| Crystal | System | Functional | Remark | Isotropic ⁶⁹Ga hyperfine coupling [MHz] | Principal ⁶⁹Ga hyperfine value (smallest in size) [MHz] | Principal ⁶⁹Ga hyperfine value (middle in size) [MHz] | Principal ⁶⁹Ga hyperfine value (largest in size) [MHz] |
|---|---|---|---|---|---|---|---|
| a-InGaZnO<sub>4</sub> | Ga atom (neighbours O at 1.83, 1.85, 1.90 and 1.90 Å; nearest metal Zn at 3.01 Å; 4.36 Å from the defect) at an O vacancy (charge +1; the missing O was bonded to 2 In, 1 Ga and 1 Zn; nearest metals In at 2.0 Å, Zn at 2.2 Å, Ga at 2.3 Å, In at 2.8 Å and Zn at 3.2 Å) | HSE06 on r2SCAN geometries | not checked against measurements; a learned potential made the glass; it may ionize in a larger cell; this method's Ga and In couplings were 30 to 70% too small in two measured radicals; the isotropic part lacks core polarization; this form is never the stable one in HSE06 | 133 | 129 | 129 | 141 |